DFT results

LiTlPaCl6 (P-31c, No. 163) / r2SCAN+rVV10 / calculated band gap: 1.31 eV
RbNa3Ag2Sb2 (Pm, No. 6), antimony-121 Mössbauer spectra / r2SCAN+rVV10 / mean isomer shift against InSb: 0.95 mm/s
BSF (P21/m, No. 11) / r2SCAN+rVV10 / energy of formation: -1.54 eV/atom
Rb2ZnCl2F2 (I4/mmm) / r2SCAN / mean electron mass: 0.50 m_e